When Cu9CoSb2 (P-3m1) is calculated with TM (remark: doubtful: it includes the strain energy of another functional's geometry), the energy of mixing from Cu3Sb and Cu3Co in the Pm-3m structure is 56.24 meV/atom.